{"compound": "rock salt AlN with Ca on 4.17% of the cation sites and Hf on 4.17% of the cation sites", "system": "stress-free, one quasi-random Al44Ca2Hf2N48 cell", "method": "r2SCAN+rVV10", "ECN of N": 5.8, "average bond distance of N to its bonded neighbors [Å]": 2.042}
{"compound": "Li-Nb co-doped wurtzite GaN with 12.5% Li and 12.5% Nb on the cation sites", "system": "no applied stress, one SQS realization with cell contents Ga₃₆Li₆Nb₆N₄₈", "method": "r2SCAN+rVV10", "ECN of N": 3.8, "average bond distance of N to its bonded neighbors [Å]": 1.955}
{"compound": "zinc blende GaN with Mg on 4.17% of the cation sites and Hf on 4.17% of the cation sites", "system": "stress-free, one quasi-random Ga44Mg2Hf2N48 cell", "method": "r2SCAN+rVV10", "ECN of N": 4.0, "average bond distance of N to its bonded neighbors [Å]": 1.954}
{"compound": "cubic rocksalt (B1) Al₀.₆₇Sc₀.₃₃N with 16.7% gadolinium substitution on the cation sublattice", "system": "no applied stress, one SQS realization with cell contents Al₂₄Sc₁₆Gd₈N₄₈", "method": "r2SCAN+rVV10", "ECN of N": 5.1, "average bond distance of N to its bonded neighbors [Å]": 2.142}
{"compound": "rock salt AlN with Zn on 4.17% of the cation sites and Zr on 4.17% of the cation sites", "system": "stress-free, one quasi-random Al44Zn2Zr2N48 cell", "method": "r2SCAN+rVV10", "ECN of N": 5.9, "average bond distance of N to its bonded neighbors [Å]": 2.036}
{"compound": "wurtzite Al₀.₈₃Sc₀.₁₇N containing 8.33 at.% yttrium relative to total cations", "system": "no applied stress, one SQS realization with cell contents Al₃₆Sc₈Y₄N₄₈", "method": "r2SCAN+rVV10", "ECN of N": 3.7, "average bond distance of N to its bonded neighbors [Å]": 1.936}
{"compound": "(Zn, Ti) co-doped layered hexagonal AlN with 12.5% Zn and 12.5% Ti on the cation sites, layers held flat", "system": "no applied stress, one SQS realization with cell contents Al₃₆Zn₆Ti₆N₄₈", "method": "r2SCAN+rVV10", "ECN of N": 4.5, "average bond distance of N to its bonded neighbors [Å]": 1.962}
{"compound": "Al₀.₆₇Sc₀.₃₃N in the flat-layer P6_3/mmc-type hexagonal structure (planarity imposed), 8.33% of cation sites occupied by Y", "system": "epitaxially strained to the (0001) plane of the wurtzite phase at +2% biaxial strain, single Al₂₈Sc₁₆Y₄N₄₈ SQS", "method": "r2SCAN+rVV10", "ECN of N": 4.0, "average bond distance of N to its bonded neighbors [Å]": 1.988}
{"compound": "Li-Hf co-doped wurtzite AlN with 4.17% Li and 8.33% Hf on the cation sites", "system": "no applied stress, one SQS realization with cell contents Al₄₂Hf₄Li₂N₄₈", "method": "r2SCAN+rVV10", "ECN of N": 3.9, "average bond distance of N to its bonded neighbors [Å]": 1.906}
{"compound": "Mg-Ta co-doped wurtzite AlN with 16.7% Mg and 8.33% Ta on the cation sites", "system": "(0001) film, +1% biaxial strain, one Al₃₆Mg₈Ta₄N₄₈ SQS", "method": "r2SCAN+rVV10", "ECN of N": 3.9, "average bond distance of N to its bonded neighbors [Å]": 1.925}
{"compound": "Zn+Hf co-substituted rocksalt GaN (cation-site fractions: 25% Zn, 25% Hf)", "system": "no applied stress, one SQS realization with cell contents Ga₂₄Zn₁₂Hf₁₂N₄₈", "method": "r2SCAN+rVV10", "ECN of N": 5.7, "average bond distance of N to its bonded neighbors [Å]": 2.158}
{"compound": "rock salt GaN with Zn on 12.5% of the cation sites and Hf on 12.5% of the cation sites", "system": "stress-free, one quasi-random Ga36Zn6Hf6N48 cell", "method": "r2SCAN+rVV10", "ECN of N": 5.8, "average bond distance of N to its bonded neighbors [Å]": 2.132}
{"compound": "cubic rocksalt (B1) Al₀.₈₃Sc₀.₁₇N with 2.08% lanthanum substitution on the cation sublattice", "system": "no applied stress, one SQS realization with cell contents Al₃₉Sc₈LaN₄₈", "method": "r2SCAN+rVV10", "ECN of N": 5.7, "average bond distance of N to its bonded neighbors [Å]": 2.064}
{"compound": "Li-P co-doped wurtzite GaN with 12.5% Li and 12.5% P on the cation sites", "system": "no applied stress, one SQS realization with cell contents Ga₃₆Li₆P₆N₄₈", "method": "r2SCAN+rVV10", "ECN of N": 3.4, "average bond distance of N to its bonded neighbors [Å]": 1.868}
{"compound": "(Mg, Ti) co-doped layered hexagonal GaN with 4.17% Mg and 4.17% Ti on the cation sites, layers held flat", "system": "no applied stress, one SQS realization with cell contents Ga₄₄Mg₂Ti₂N₄₈", "method": "r2SCAN+rVV10", "ECN of N": 3.6, "average bond distance of N to its bonded neighbors [Å]": 1.949}
{"compound": "(Ca, Ta) co-doped layered hexagonal GaN with 8.33% Ca and 4.17% Ta on the cation sites, layers held flat", "system": "no applied stress, one SQS realization with cell contents Ga₄₂Ca₄Ta₂N₄₈", "method": "r2SCAN+rVV10", "ECN of N": 3.6, "average bond distance of N to its bonded neighbors [Å]": 1.970}
{"compound": "layered hexagonal (held flat) GaN with Mg on 4.17% of the cation sites and Nb on 2.08% of the cation sites", "system": "stress-free, one quasi-random Ga45Mg2NbN48 cell", "method": "r2SCAN+rVV10", "ECN of N": 3.6, "average bond distance of N to its bonded neighbors [Å]": 1.946}
{"compound": "layered hexagonal (held flat) Al0.75Sc0.25N with Ga on 16.7% of the cation sites", "system": "clamped to the wurtzite phase's (0001) plane at -1% biaxial strain, one quasi-random Al28Sc12Ga8N48 cell", "method": "r2SCAN+rVV10", "ECN of N": 3.2, "average bond distance of N to its bonded neighbors [Å]": 1.853}
{"compound": "Sr-Si co-doped wurtzite AlN with 8.33% Sr and 8.33% Si on the cation sites", "system": "no applied stress, one SQS realization with cell contents Al₄₀Sr₄Si₄N₄₈", "method": "r2SCAN+rVV10", "ECN of N": 3.6, "average bond distance of N to its bonded neighbors [Å]": 1.886}
{"compound": "wurtzite AlN with Zn on 33.3% of the cation sites and V on 16.7% of the cation sites", "system": "stress-free, one quasi-random Al24Zn16V8N48 cell", "method": "r2SCAN+rVV10", "ECN of N": 3.7, "average bond distance of N to its bonded neighbors [Å]": 1.900}
{"compound": "cubic rocksalt (B1) Al₀.₈₃Sc₀.₁₇N with 8.33% gallium substitution on the cation sublattice", "system": "no applied stress, one SQS realization with cell contents Al₃₆Sc₈Ga₄N₄₈", "method": "r2SCAN+rVV10", "ECN of N": 5.9, "average bond distance of N to its bonded neighbors [Å]": 2.063}
{"compound": "wurtzite Ga₀.₇₅Sc₀.₂₅N containing 4.17 at.% gadolinium relative to total cations", "system": "no applied stress, one SQS realization with cell contents Ga₃₄Sc₁₂Gd₂N₄₈", "method": "r2SCAN+rVV10", "ECN of N": 3.8, "average bond distance of N to its bonded neighbors [Å]": 1.987}
{"compound": "wurtzite Al₀.₇₅Sc₀.₂₅N containing 8.33 at.% boron relative to total cations", "system": "(0001) film, -2% biaxial strain, one Al₃₂Sc₁₂B₄N₄₈ SQS", "method": "r2SCAN+rVV10", "ECN of N": 3.2, "average bond distance of N to its bonded neighbors [Å]": 1.822}
{"compound": "rock salt AlN with Zn on 4.17% of the cation sites and Si on 4.17% of the cation sites", "system": "stress-free, one quasi-random Al44Zn2Si2N48 cell", "method": "r2SCAN+rVV10", "ECN of N": 5.9, "average bond distance of N to its bonded neighbors [Å]": 2.016}
{"compound": "(Zn, Mo) co-doped layered hexagonal GaN with 12.5% Zn and 4.17% Mo on the cation sites, layers held flat", "system": "no applied stress, one SQS realization with cell contents Ga₄₀Zn₆Mo₂N₄₈", "method": "r2SCAN+rVV10", "ECN of N": 3.5, "average bond distance of N to its bonded neighbors [Å]": 1.944}
{"compound": "germanium-doped zinc blende Al₀.₆₇Sc₀.₃₃N, 6.25% of cation sites, with vacancy compensation on 2.08% of cation sites", "system": "no applied stress, one SQS realization with cell contents Al₂₈Sc₁₆Ge₃N₄₈", "method": "r2SCAN+rVV10", "ECN of N": 3.7, "average bond distance of N to its bonded neighbors [Å]": 1.944}
{"compound": "wurtzite Ga₀.₇₅Sc₀.₂₅N containing 16.7 at.% lutetium relative to total cations", "system": "no applied stress, one SQS realization with cell contents Ga₂₈Sc₁₂Lu₈N₄₈", "method": "r2SCAN+rVV10", "ECN of N": 3.8, "average bond distance of N to its bonded neighbors [Å]": 2.014}
{"compound": "wurtzite Ga₀.₇₅Sc₀.₂₅N containing 12.5 at.% lutetium relative to total cations", "system": "no applied stress, one SQS realization with cell contents Ga₃₀Sc₁₂Lu₆N₄₈", "method": "r2SCAN+rVV10", "ECN of N": 3.8, "average bond distance of N to its bonded neighbors [Å]": 2.005}
{"compound": "Hf₀.₅Zr₀.₅O₂ with the monoclinic P21/c structure, N incorporated on 3.12% of anion sites, O-site vacancies (1.56%) providing charge compensation", "system": "in-plane lattice fixed to the polar phase's (001) plane at 0% biaxial strain, most stable orientation of this phase, one Hf₁₆Zr₁₆O₆₁N₂ special quasirandom structure", "method": "r2SCAN+rVV10", "ECN of N": 3.8, "average bond distance of N to its bonded neighbors [Å]": 2.129}
{"compound": "wurtzite Al₀.₆₇Sc₀.₃₃N with substitutional Zn on 18.8% of cations, charge-compensated by N vacancies on 6.25% of the N sublattice", "system": "no applied stress, one SQS realization with cell contents Al₂₃Sc₁₆Zn₉N₄₅", "method": "r2SCAN+rVV10", "ECN of N": 3.8, "average bond distance of N to its bonded neighbors [Å]": 1.957}
{"compound": "layered hexagonal Al₀.₇₅Sc₀.₂₅N (layers constrained to be planar) doped with 6.25% Be on the cation sublattice and charge-compensated by 2.08% vacancies on the N sublattice", "system": "no applied stress, one SQS realization with cell contents Al₃₃Sc₁₂Be₃N₄₇", "method": "r2SCAN+rVV10", "ECN of N": 4.5, "average bond distance of N to its bonded neighbors [Å]": 1.979}
{"compound": "cubic zinc-blende Al₀.₇₅Sc₀.₂₅N with 2.08% of the cations substituted by La", "system": "no applied stress, one SQS realization with cell contents Al₃₅Sc₁₂LaN₄₈", "method": "r2SCAN+rVV10", "ECN of N": 3.8, "average bond distance of N to its bonded neighbors [Å]": 1.940}